optB86b-vdW run on GeAs2Se (Pmc21) finished: calculated bandgap energy = 0.00 eV
HSE06 hybrid DFT run on Cs2YSb4O12F (R-3) finished: calculated bandgap energy = 4.07 eV